| compound | space group | theory | remark | highest phonon wavenumber at q = 0 (without LO–TO splitting) [cm^-1] |
|---|---|---|---|---|
| Na2SnBr4 | Cmmm, No. 65 | LDA | without LO-TO splitting | 194 |